At the r²SCAN+rVV10 level, C12H14N2S6 in P-1 shows a mean atoms-in-molecules (AIM) charge on C of 0.03 e, a mean atoms-in-molecules (AIM) charge on H of 0.03 e, a mean atoms-in-molecules (AIM) charge on N of -1.29 e and a mean atoms-in-molecules (AIM) charge on S of 0.29 e. At the r²SCAN+U level, Ti4Y3LaO12 in Pm shows a shear elastic modulus of 71.2 GPa, a modulus of elasticity of 189 GPa, a Poisson's coefficient ν of 0.33, a calculated density of 5.51 g/cm3, a K of 184 GPa and a universal elastic anisotropy index of 0.23. At the DFT-r2SCAN level, ordered ScIn1.5Al0.5 in Cmmm shows a ΔE_f of -0.44 eV atom⁻¹. At the DFT-r2SCAN level, InCu2Mg8 in C2/m shows a d_NN(Mg–Cu) of 2.58 Å and a d_NN(Mg–In) of 3.00 Å. At the DFT-r2SCAN level, Y3NiAg in C2/m shows an EFG V_zz (Ni) of 6.22 ×10²¹ V/m², an EFG asymmetry parameter η at the Ni site of 0.34, a Ni quadrupolar coupling magnitude of 24.4 MHz, a highest nuclear quadrupole resonance frequency of nickel of 12.4 MHz, an EFG V_zz (Ag) of 4.54 ×10²¹ V/m² and an EFG asymmetry parameter η at the Ag site of 0.71. According to DFT-r2SCAN, NbGa2Sr3O9 in P-3m1 has a maximum spin moment within an atomic sphere of 0.25 μ_B. According to DFT-r2SCAN, Ta3Si in Pnma has an ε_2^inter(3 eV) of 19 and an ε_2^inter(5 eV) of 12. At the r²SCAN+rVV10 level, Sn2AgSeS3 in R-3m shows an electronic density of states N(E_F) with SO coupling of 0.43 per eV per atom.